According to r2SCAN, CrRu5Ir6 (Cmmm) has a 3d orbital population per Cr atom (occupied states) of 4.9, an EF-referenced center of mass of the occupied Cr 3d partial DOS of -2.34 eV, a 4d orbital population per Ru atom (occupied states) of 7.2, an EF-referenced center of mass of the occupied Ru 4d partial DOS of -3.27 eV, a 5d orbital population per Ir atom (occupied states) of 7.8 and an EF-referenced center of mass of the occupied Ir 5d partial DOS of -3.83 eV. At the r2SCAN+rVV10 level, Sr6As3F (Cmc21) shows a 4s orbital population per As atom (occupied states) of 1.8, an EF-referenced center of mass of the occupied As 4s partial DOS of -10.54 eV, a 4p orbital population per As atom (occupied states) of 4.9, an EF-referenced center of mass of the occupied As 4p partial DOS of -2.50 eV, a 2p orbital population per F atom (occupied states) of 5.8 and an EF-referenced center of mass of the occupied F 2p partial DOS of -7.84 eV. According to r2SCAN, La4RuRh2 (C2/m) has a 5d orbital population per La atom (occupied states) of 2.1, an EF-referenced center of mass of the occupied La 5d partial DOS of -2.06 eV, a 4f orbital population per La atom (occupied states) of 0.2, an EF-referenced center of mass of the occupied La 4f partial DOS of -1.85 eV, a 4d orbital population per Ru atom (occupied states) of 7.4 and an EF-referenced center of mass of the occupied Ru 4d partial DOS of -1.99 eV. At the r2SCAN level, Nb6VCr (I4/mmm) shows a 4d orbital population per Nb atom (occupied states) of 4.3, an EF-referenced center of mass of the occupied Nb 4d partial DOS of -1.83 eV, a 3d orbital population per V atom (occupied states) of 3.8, an EF-referenced center of mass of the occupied V 3d partial DOS of -1.53 eV, a 3d orbital population per Cr atom (occupied states) of 5.0 and an EF-referenced center of mass of the occupied Cr 3d partial DOS of -1.84 eV. According to r2SCAN, Zr8Pd3Ag (P4/mmm) has a 4d orbital population per Zr atom (occupied states) of 3.0, an EF-referenced center of mass of the occupied Zr 4d partial DOS of -1.66 eV, a 4d orbital population per Pd atom (occupied states) of 9.2, an EF-referenced center of mass of the occupied Pd 4d partial DOS of -3.83 eV, a 4d orbital population per Ag atom (occupied states) of 9.7 and an EF-referenced center of mass of the occupied Ag 4d partial DOS of -5.35 eV. At the r2SCAN level, Cu6FeSnS8 (F-43m) shows a 3d orbital population per Cu atom (occupied states) of 9.6, an EF-referenced center of mass of the occupied Cu 3d partial DOS of -2.27 eV, a 3d orbital population per Fe atom (occupied states) of 6.2, an EF-referenced center of mass of the occupied Fe 3d partial DOS of -3.87 eV, a 5s orbital population per Sn atom (occupied states) of 1.2 and an EF-referenced center of mass of the occupied Sn 5s partial DOS of -8.88 eV. According to r2SCAN, V3WFe2 (Cmmm) has a 3d orbital population per V atom (occupied states) of 3.9, an EF-referenced center of mass of the occupied V 3d partial DOS of -2.12 eV, a 5d orbital population per W atom (occupied states) of 5.2, an EF-referenced center of mass of the occupied W 5d partial DOS of -2.54 eV, a 3d orbital population per Fe atom (occupied states) of 6.7 and an EF-referenced center of mass of the occupied Fe 3d partial DOS of -2.89 eV. At the r2SCAN level, NiIrCu2 (P4mm) shows a 3d orbital population per Ni atom (occupied states) of 8.8, an EF-referenced center of mass of the occupied Ni 3d partial DOS of -2.16 eV, a 5d orbital population per Ir atom (occupied states) of 8.0, an EF-referenced center of mass of the occupied Ir 5d partial DOS of -3.46 eV, a 3d orbital population per Cu atom (occupied states) of 9.8 and an EF-referenced center of mass of the occupied Cu 3d partial DOS of -2.87 eV. At the r2SCAN level, MgPt2Zn3 (P6/mmm) shows a 5d orbital population per Pt atom (occupied states) of 9.4, an EF-referenced center of mass of the occupied Pt 5d partial DOS of -3.60 eV, a 3d orbital population per Zn atom (occupied states) of 10 and an EF-referenced center of mass of the occupied Zn 3d partial DOS of -7.61 eV. At the r2SCAN+rVV10 level, Cs2LiScBr6 (R-3m) shows a 5p orbital population per Cs atom (occupied states) of 6.0, an occupied Cs 5p band center relative to the valence band maximum of -6.54 eV, a 3d orbital population per Sc atom (occupied states) of 1.6, a 4p orbital population per Br atom (occupied states) of 5.6 and an occupied Br 4p band center relative to the valence band maximum of -1.35 eV. According to r2SCAN, LaFeGe (P4/nmm) has a 4s orbital population per Ge atom (occupied states) of 1.4, an EF-referenced center of mass of the occupied Ge 4s partial DOS of -8.97 eV, a 4p orbital population per Ge atom (occupied states) of 3.1 and an EF-referenced center of mass of the occupied Ge 4p partial DOS of -2.78 eV. At the r2SCAN level, VNi2Pd6 (C2/m) shows a 3d orbital population per V atom (occupied states) of 3.7, an EF-referenced center of mass of the occupied V 3d partial DOS of -2.32 eV, a 3d orbital population per Ni atom (occupied states) of 8.8, an EF-referenced center of mass of the occupied Ni 3d partial DOS of -1.80 eV, a 4d orbital population per Pd atom (occupied states) of 9.3 and an EF-referenced center of mass of the occupied Pd 4d partial DOS of -3.12 eV.